Compound	Space group	Case	Theory	Remark	Result
Bi2 In1 Sb1 Te6	-	film with its surfaces parallel to the (010) planes, about 10 Å thick, orientation given in the ordered crystal's axes, with vanadium in place of the outermost antimony	LDA	-	vacuum work function 4.48 eV
Ag1 Au1 Mg1 Ti1	F4̄3m	-	HSE06	doubtful: it includes the strain energy of another functional's geometry	E_f -0.24 eV/atom
Al3 Ru6 Ta2 Ti1	P3̄m1	neutral missing Ta atom, 36-atom supercell, referenced to the pure elements	PBEsol	-	energy of formation 5.35 eV
Zr2N2O	I4/mmm	(101) surface, 11.3 Å film	HISS	-	ionization potential 5.88 eV
Se3 Zr1	-	Sb substitutional on Se (3-fold site) in a sheet, 8.33% Sb substitution	PBEsol	doubtful: the cells may differ in a second way, such as a distortion that only some of them made, so their differences needn't come from the stated change	average DOS within approximately ±0.4 eV of the Fermi level 0.285 states/eV per atom
Co2 Cu1 Ti3	P3̄m1	(101̄0) facet, 10.9-Å-thick slab	r2SCAN	doubtful	mean NN distance 2.486 Å; distance between the top and bottom atomic planes of the slab 9.623 Å; minimum atomic pair distance r_min 2.349 Å
Ba2 Mg1 O6 Se1	Fm3̄m	(110) facet, 8.4-Å-thick slab	SevenNet-l3i5 (machine-learned potential)	-	surface energy σ 0.97 J m⁻²
Ta7 W5	Cmmm	-	mBEEF	-	average DOS within approximately ±0.4 eV of the Fermi level 0.812 states/eV per atom
Al5 Ni2 Ti1	I4/mmm	-	HSE12s	-	V/N 13.6 Å3/atom
Ag2 Al1	P6̄2m	neutral Ag on the Al site (site 2 of 2), in the aluminum-rich limit, using a cell of 27 atoms	r²SCAN+SOC	doubtful: it includes the strain energy of another functional's geometry	energy of formation -0.09 eV
Y5Pd4Ga	P4/mmm	-	PET-OMat-S (machine-learned potential)	-	B_0 82 GPa
C4 N1 Sc8	R3̄m	-	HSE06	-	elastic constant C44 47.89 GPa; Voigt-Reuss-Hill Poisson ratio ν_VRH 0.244
Br2 Cl2 Mg1 Rb2	I4/mmm	(100) facet, 10.0-Å-thick slab	r2SCAN	-	electron affinity (EA) 1.41 eV
FeNiSe4	C2/m	sheet, 1 layer	HSEsol	-	largest atomic spin magnetic moment 2.423 μ_B
Ir1 Ni4	-	film with its surfaces parallel to the (100) planes, parent-cubic {310} orientation, thickness of about 8 Å, with replacement of the outermost nickel by copper	r2SCAN	-	average DOS within approximately ±0.2 eV of the Fermi level 1.019 states/eV per atom; electron spin polarization in an energy window around E_F -55.76 %; largest atomic spin magnetic moment 0.915 μ_B
Pd3 Pt2	I4/mmm	neutral missing Pt atom, in the palladium-rich limit, using a cell of 25 atoms	r2SCAN	-	energy of formation 1.14 eV
Ag3 Au3 In2	P3m1	(112̄0) facet, 4.4-Å-thick slab	WC	-	vacuum work function 4.41 eV
Nb13 W3	Amm2	-	vdW-DF2	-	average DOS within approximately ±0.4 eV of the Fermi level 1.195 states/eV per atom
Ag1 Ga10 La2	C2/m	-	PET-OMAD-S (machine-learned potential)	doubtful: this method may have relaxed the cell to another structure than the given one; without LO-TO splitting	maximum zone-center phonon frequency (no LO-TO splitting) 237 cm⁻¹
Sc2Hf2N3	C2/m	(001) surface, 10.8 Å film	MACE-MPA-0 (machine-learned potential)	-	surface energy σ 1.30 J m⁻²
C1 Cd1 N2	R3̄m	(112̄0) facet, 12.3-Å-thick slab	sX-LDA	-	ionization potential 5.66 eV
MnNi14As	P4/mmm	neutral Mn-on-Ni antisite (site 2 of 5), 32-atom cell	r2SCAN	-	average DOS within approximately ±0.4 eV of the Fermi level 0.890 states/eV per atom; electron spin polarization in an energy window around E_F -59.14 %; net spin magnetization integrated over the cell 27.48 μ_B; largest atomic spin magnetic moment 3.625 μ_B
RbNa2ReO4	I-4	-	r2SCAN	-	E_f -1.76 eV/atom
Co3 Sn1 Ta2	-	film with its surfaces parallel to the (101̄0) planes, about 13 Å thick, orientation given in the ordered crystal's axes, with iridium in place of the outermost cobalt	LDA	-	calculated bandgap energy 0.00 eV
B1 In2 Sb3	I4̄m2	Bi substitutional on Sb (next to 2 B), 1 out of 15	r²SCAN+SOC	-	average DOS within approximately ±0.4 eV of the Fermi level 0.138 states/eV per atom
Ag2 As1 Au2 F1	Fdd2	-	PBEsol	-	V/N 17.9 Å3/atom
Cu1 O4 Ru1	-	film with its surfaces parallel to the (010) planes, thickness ≈ 9 Å, indexed as {100} in the underlying tetragonal cell	LDA	-	vacuum work function 6.57 eV
SrLa7	Immm	(100) surface, 9.2 Å film	vdW-DF2	-	average DOS within approximately ±0.2 eV of the Fermi level 1.807 states/eV per atom
Au3 Ba1 Si1	C2/m	Hf substitutional on Ba, 1 out of 6	PBEsol	-	substitution energy E_sub 2.20 eV
Cd2Hg3ZnSe6	P3m1	neutral Hg vacancy (site 2 of 3), 36-atom cell	r2SCAN	-	mean radial shift ⟨Δr⟩ of the defect's first neighbours (negative if inward) -0.239 Å; largest atomic shift in the host crystal 0.273 Å
Nb1 Ni3	P6₃/mmc	-	LDA	-	average DOS within approximately ±0.2 eV of the Fermi level 0.574 states/eV per atom
Hf3 In1 Zr3	P6₃/m	neutral B at an interstitial site, 28-atom supercell, referenced to the pure elements	SevenNet-l3i5 (machine-learned potential)	-	energy of formation -1.14 eV